Q: What does r2SCAN give for Sr$_2$Zn$_3$ in Cmcm?
A: The E$_f$ is -0.23 eV/atom.